Calculated properties

compound & symmetry & functional & remark & excess enthalpy over a mechanical mixture of Immm Mg3Zn2 and Immm Mg3Cd2 [meV per atom] \\
\hline
ordered Mg0.6Zn0.3Cd0.1 & Cm & rev-vdW-DF2 & doubtful: it includes the strain energy of another functional's geometry & 5.970 \\